Calculated properties

With r2SCAN, we obtain for Ba2Pt6ZnGe (#12) a real part of the dielectric function at 633 nm of 7.2 and an ε″(633 nm) of 20.
Calculations on PbPa2MoO8 (#65) with r2SCAN yield a formation energy from the elements of -2.8 eV/atom.
With r2SCAN, we obtain for Ti3Cu4 (I4/mmm) an interband ε_2 at 0.5 eV of 22, an interband ε_2 at 0.75 eV of 18, an interband ε_2 at 1 eV of 30, an interband ε_2 at 1.25 eV of 26, an interband ε_2 at 1.5 eV of 32 and an interband ε_2 at 2 eV of 26.
With r2SCAN, we obtain for La2Rh2Zn (P4/mbm) an interband ε_2 at 3 eV of 14 and an interband ε_2 at 5 eV of 8.3.